* trigonal Bi2 S3 Sn2 Te2 (#164), orbitals: Bi S Sn Te: r2SCAN+rVV10 share of Sn p at the top of a free layer's filled states 2 %, share of Te s at the top of a free layer's filled states 0.0 %, share of Te p at the top of a free layer's filled states 21 %, share of Bi s at the bottom of a free layer's empty states 3 %, share of Bi p at the bottom of a free layer's empty states 23 %, share of S s at the bottom of a free layer's empty states 14 %